Computed values

Zr₄GaSi (zirconium gallium silicide) (No. 97) was studied in HSE12, where its minimum optical phonon frequency ω_min at the Γ point (imaginary modes negative) equals 116.8 cm-1.
Within DFT (PBEsol), Hf₄Zr₂CoBi₂ intermetallic (No. 38) is found to have a minimum optical phonon frequency ω_min at the Γ point (imaginary modes negative) of 68.09 cm-1.
Within DFT (PBEsol), Nb₅WCr₄ intermetallic (No. 123) is found to have a minimum optical phonon frequency ω_min at the Γ point (imaginary modes negative) of 41.12 cm-1.
Within PET-OMat-S (machine-learned potential), CoIrHf₃Si₄ (cobalt iridium hafnium silicide) (No. 8) is found to have a minimum optical phonon frequency ω_min at the Γ point (imaginary modes negative) of 78.39 cm-1.
C₄Te₆ (No. 14) (external pressure of 8 GPa) was studied in r2SCAN+D3(BJ), where its minimum optical phonon frequency ω_min at the Γ point (imaginary modes negative) equals 36.24 cm-1.
Within SevenNet-0 (machine-learned potential), FePt2Ni8 (C2/m) is found to have a minimum optical phonon frequency ω_min at the Γ point (imaginary modes negative) of 78.71 cm-1.
cubic perovskite sodium metaniobate (external pressure of 2 GPa) was studied in hybrid DFT (HSE06), where its minimum optical phonon frequency ω_min at the Γ point (imaginary modes negative) equals -190.4 cm-1.
Within DFT (PBEsol), H₈Fe₃P₂O₁₂ (No. 14) is found to have a minimum optical phonon frequency ω_min at the Γ point (imaginary modes negative) of -82.94 cm-1.
Within PET-OMAD-S (machine-learned potential), Y₄Sb₃Te (No. 25) is found to have a minimum optical phonon frequency ω_min at the Γ point (imaginary modes negative) of 54.40 cm-1.
Within DFT (r2SCAN), Li6UO6 (R-3m) is found to have a minimum optical phonon frequency ω_min at the Γ point (imaginary modes negative) of 45.92 cm-1, a mean electronic dielectric constant ε_∞ of 3.038, a mean long-wavelength refractive index of 1.743 and a birefringence (n_e − n_o) of -0.065.
Within PET-OMat-S (machine-learned potential), Ru₂FeNiAl₄ intermetallic (No. 99) is found to have a minimum optical phonon frequency ω_min at the Γ point (imaginary modes negative) of 108.5 cm-1.
Within PET-OMat-S (machine-learned potential), Os₄Ni₅ intermetallic (No. 139) is found to have a minimum optical phonon frequency ω_min at the Γ point (imaginary modes negative) of 108.8 cm-1.